Computed values

[PBEsol on HSE06 geometries] c-BN, iron at the boron position, charge 0, spin 5/2, about Td symmetry, nucleus: B with 4 N at 1.55 to 1.57 Å, 4.44 Å from the atom with the most spin, mean of 12 alike: isotropic ¹¹B hyperfine coupling constant = -0.06 MHz, dipolar hyperfine coupling T of ¹¹B (A∥ = a_iso + 2T) = 0.28 MHz, ¹¹B nuclear quadrupole coupling eQV_zz/h = -0.10 MHz, Voronoi spin population of the atom = 0.000 electrons